Simulation summary

Compound; Space group; Case; Theory; Remark; Top optical phonon [cm-1]
ScNiLiAl; F4̄3m; -; BEEF-vdW; without LO-TO splitting; 473
ZrTa₂Mo₂C₅; C2/m; -; PET-OMat-S (machine-learned potential); without LO-TO splitting; 709
ZrSn₂O₆; P3̄1m; -; DFT-PBEsol; without LO-TO splitting; 697
plutonium(III) oxysulfide; P3̄m1; +2.4% uniaxial strain along [0001], other dimensions held; optPBE-vdW; without LO-TO splitting; 377